Calculated properties

silicon (space group Fd-3m, cubic), substitutional Hf on the Si site at the 90° Shockley partial dislocation, Burgers vector 1/6⟨112⟩, line along ⟨110⟩, glide plane (111), core structure: glide set, with the double-period reconstruction, one defect per 15.4 Å of line; HSE06 on r2SCAN geometries (remark: not checked against measurements); ground-state charge of the core-segregated defect with EF at the middle of the band gap: 0.00 e; ground-state charge of the defect in bulk material away from the dislocation, EF at the middle of the band gap: 0.00 e; core-site defect level (0/-1) above bulk Ev: 0.79 eV
AlAs (space group F-43m), As on Al's site at the As core of the 30° Shockley partial, Burgers vector 1/6⟨112⟩, line along ⟨110⟩, glide plane (111), core structure: glide set, with its core atoms paired along the line, one defect per 16.1 Å of line; HSE06 on r2SCAN geometries (remark: not checked against measurements); ground-state charge of the core-segregated defect with EF at the middle of the band gap: 0.00 e; ground-state charge of the defect in bulk material away from the dislocation, EF at the middle of the band gap: 1 e; core-site defect level (0/-2) above bulk Ev: 1.30 eV; (+2/+1) transition level above the bulk valence band maximum for the defect in bulk material: 0.69 eV; (+1/0) transition level above the bulk valence band maximum for the defect in bulk material: 1.13 eV